Calculated properties

| crystal | space group | system | measured | functional | remark | result |
|---|---|---|---|---|---|---|
| ZrHf2N4 | Cmcm, orthorhombic | - | - | HSE06 | - | calculated band gap 0.7 eV |
| VTiO4 | C222_1, orthorhombic | - | - | r2SCAN+U | - | volume 11 Å³/atom |
| Fe13Ge3 | Pm-3m, cubic | - | - | r2SCAN | - | net moment 2.1 μB/atom |
| LaV3O9 | C2221 | - | - | r2SCAN | - | energy of formation -2.8 eV/atom |
| Gd2Fe2I | P63/mmc | - | - | PBEsol | - | volume 22 Å³/atom |
| HoPdAl | P-62m | - | - | r2SCAN | - | volume 19 Å³/atom |
| OsMn | P-6m2, hexagonal | - | - | r2SCAN | - | largest atomic moment 3.28 μB; magnetisation 0.00 T; size of the spin polarisation at Fermi level 0.00 %; lead of parallel spins over the best other order -283 meV per magnetic atom |
| Cd2CaSb2 | P-3m1, trigonal | - | - | AFQMC on the volume (against r2SCAN+rVV10) | - | correction by AFQMC to the volume -0.9 % |
| ScKO2 | R-3m, rhombohedral | - | - | r2SCAN | - | net moment 0.0 μB/atom |
| Ti3FeNaO8 | Cm, monoclinic | - | - | HSE06 | - | Young's modulus in HSE06 208 GPa; shear modulus in HSE06 79 GPa; bulk modulus 189 GPa |
| spinel Mn2ZnO4 | - | - | density = 5.2 g/cm³ (hetaerolite) | r2SCAN+U | - | density 5.24 g/cm³; energy above competing phases -14 meV/atom |
| IrNi5 | C2/m, monoclinic | - | - | r2SCAN | - | volume 11 Å³/atom |
| Nb2Sr2O7 | P2_1, monoclinic | - | Nb2Sr2O7 (layered perovskite, Cmc21): band gap = 3.9 eV | HSE06 | - | calculated least direct gap 4.30 eV |
| Co2FeB | Pnma, orthorhombic | - | - | the RPA on formation and cohesion (on r2SCAN's orbitals) | - | cohesive energy by the RPA 4.74 eV per atom |
| Cu3CaGe4O12 | Im-3, cubic | - | - | PBEsol+DMFT at 600 K, paramagnetic | - | largest instantaneous local moment along one axis by DMFT 0.94 μB; paramagnet's largest lasting local moment along one axis by DMFT 0.90 μB |
| Al3Ni2Tm | P6/mmm, hexagonal | - | - | r2SCAN | - | volume 15 Å³/atom |
| γ-MoC | - | - | - | r2SCAN | - | bulk modulus 364 GPa |
| Nb2TiZnO8 | P2, monoclinic | - | - | r2SCAN+rVV10 | - | density 5.40 g/cm³; energy above competing phases 20 meV/atom; cohesive energy 6.43 eV/atom |
| CdAg2GeSeS3 | Cm, monoclinic | - | - | HSE06 | - | net moment 0.0 μB/atom |
| B-phase VO2 | - | - | VO2 (α): formation enthalpy = -715.5 kJ/mol (298 K) | r2SCANh | - | energy of formation -2.7 eV/atom |
| MnLa2H6 | Fm-3m, cubic | - | - | r2SCAN | not an altermagnet | spin polarisation of a current along its best direction 0.00 %; largest altermagnetic splitting 0.00 eV; mean altermagnetic splitting 0.000 eV |
| Zr2SnC MAX phase | P63/mmc | - | - | the RPA on the bulk modulus (on r2SCAN's orbitals) | - | bulk modulus by the RPA 143 GPa |
| SrNaPS4 | P2_1/m, monoclinic | - | - | diffusion Monte Carlo on cohesion (with LDA's fixed nodes) | - | cohesive energy by diffusion Monte Carlo 3.79 eV per atom |
| ZnPtY2 | P2_1/m, monoclinic | - | - | r2SCAN | - | energy of formation -0.9 eV/atom |
| ordered BeGe0.5Si0.5N2 | Pc, monoclinic | - | - | r2SCAN | - | net moment 0.0 μB/atom |
| Cu3AlS4 | I-42m | - | - | HSE06 | - | calculated band gap 0.0 eV |
| P2-NaCoO2 | P63/mmc | - | - | r2SCAN | - | density 5.07 g/cm³; energy above competing phases 13 meV/atom; cohesive energy 4.44 eV/atom |
| AlAcO3 | Pm-3m, cubic | - | - | AFQMC on the volume (against r2SCAN) | - | correction by AFQMC to the volume 0.0 % |
| BaSO4 | Pnma | (001) surface | - | r2SCAN | - | surface energy 0.4 J/m2 |
| ZrTaP | Pnma | (102) surface | - | r2SCAN+rVV10 | - | surface energy 2.6 J/m2 |
| Ag4HfTe4 | I-42m | - | - | r2SCAN | - | net moment 0.0 μB/atom |
| (10-1)-oriented CuSc2Si2 surface | C2/m, monoclinic | - | - | r2SCAN | - | surface energy 1.6 J/m2 |